Within r²SCAN+rVV10, PdC10N2H8Br2Cl2 in P-1 is found to have an average partial charge on nitrogen by Bader partitioning of -1.28 e, an average partial charge on hydrogen by Bader partitioning of 0.12 e, an average partial charge on palladium by Bader partitioning of 0.74 e, an average partial charge on carbon by Bader partitioning of 0.20 e, an average partial charge on bromine by Bader partitioning of -0.03 e and an average partial charge on chlorine by Bader partitioning of -0.56 e.
Sn3AgK3Se8 in P4/nbm was studied in r²SCAN+rVV10, where its average partial charge on potassium by Bader partitioning equals 0.81 e, its average partial charge on silver by Bader partitioning equals 0.29 e, its average partial charge on tin by Bader partitioning equals 1.27 e and its average partial charge on selenium by Bader partitioning equals -0.82 e.
Within r²SCAN+U, Na2PuCl5 in Cmcm is found to have an average partial charge on sodium by Bader partitioning of 0.89 e, an average partial charge on plutonium by Bader partitioning of 2.07 e and an average partial charge on chlorine by Bader partitioning of -0.77 e.
Within r2SCAN meta-GGA, VSiAs in P4/nmm is found to have an average partial charge on vanadium by Bader partitioning of 1.03 e, an average partial charge on silicon by Bader partitioning of -0.37 e and an average partial charge on arsenic by Bader partitioning of -0.67 e.